Q: What does HSE06 give for a neutral indium vacancy (V_{In}) in ordered In₀.₅Al₀.₅Sb (space group P4̄m2) (32-site supercell, all Δμ = 0 relative to the elemental phases) (remark: doubtful: it includes the strain energy of another functional's geometry)?
A: The ΔEf is 3.25 eV.

Task: estimate the PET-MAD-S 1.6 (machine-learned potential) result for a neutral W-on-Mo antisite (site 2 of 8) in WMo9Ge4Si2 (space group P1) (32-atom cell, from the pure elements).
Answer: ΔEf 0.46 eV

Task: estimate the r2SCAN+D3(BJ)-ATM result for a neutral aluminum-on-gold antisite (Al_{Au}) in AuAlS₂ (space group P2/c) (32-site supercell, all Δμ = 0 relative to the elemental phases) (remark: doubtful: it includes the strain energy of another functional's geometry).
Answer: ΔEf 0.67 eV

Task: estimate the r2SCAN result for a neutral indium vacancy (V_{In}) (site 5 of 5) in In₅GaAs₃Sb₃ (space group P3m1) (36-site supercell, all Δμ = 0 relative to the elemental phases) (remark: doubtful).
Answer: ΔEf 2.65 eV

Task: estimate the MACE-MPA-0 (machine-learned potential) result for a neutral bromine vacancy (V_{Br}) in MgMnBi₂S₄Br₂ (space group C2/m) (30-site supercell, all Δμ = 0 relative to the elemental phases) (remark: not the ground state).
Answer: ΔEf 2.12 eV

Task: estimate the SevenNet-l3i5 (machine-learned potential) result for a neutral zinc-on-magnesium antisite (Zn_{Mg}) in MgZn₂O₃ (space group Pmn2₁) (48-site supercell, all Δμ = 0 relative to the elemental phases).
Answer: ΔEf 2.32 eV

Q: What does TM give for a neutral interstitial boron atom (Bᵢ) in Pd₅HgAs (space group P4/mmm) (28-site supercell, all Δμ = 0 relative to the elemental phases) (remark: doubtful: it includes the strain energy of another functional's geometry)?
A: The ΔEf is 0.51 eV.

Q: What does HSE06 give for a neutral tin interstitial (Snᵢ) in Ti₆GaSn₂ (space group P31m) (27-site supercell, all Δμ = 0 relative to the elemental phases) (remark: doubtful: it includes the strain energy of another functional's geometry)?
A: The ΔEf is 4.27 eV.

Task: estimate the r2SCAN result for a neutral P vacancy in Y8GaP3Se4 (space group R-3m) (32-atom cell, from the pure elements).
Answer: ΔEf 4.51 eV

Task: estimate the PET-OMAD-S (machine-learned potential) result for a neutral Y-on-Ga antisite in Y3NiGa3Sn2 (space group P31m) (27-atom cell, from the pure elements).
Answer: ΔEf 0.59 eV

Q: What does rMS-RPBEl give for a neutral rhodium-on-platinum antisite (Rh_{Pt}) in W₃Mo₃RhPt (space group P4̄m2) (32-site supercell, all Δμ = 0 relative to the elemental phases) (remark: doubtful: it includes the strain energy of another functional's geometry)?
A: The ΔEf is 0.76 eV.

Task: estimate the TM result for a neutral sulfur vacancy (V_{S}) (site 3 of 7) in TiMo₃S₇Se (space group Pm) (24-site supercell, all Δμ = 0 relative to the elemental phases) (remark: doubtful: it includes the strain energy of another functional's geometry).
Answer: ΔEf 2.63 eV